{"formula": "aqueous species Mn(C6H5N3)(H2O)5²⁺", "case": "octahedral, sextet, ligand bound by 1 ring N, protonated at ring N; ligand, in any protonation state: benzotriazole", "xc": "B3LYP-D4/C-PCM with no outer waters", "bond distance from Mn to the endocyclic N atom of the ligand [angstrom]": 2.215, "shortest bond distance between manganese and an aqua ligand [angstrom]": 2.214, "max. manganese–water bond length r(Mn–O_w) [angstrom]": 2.234}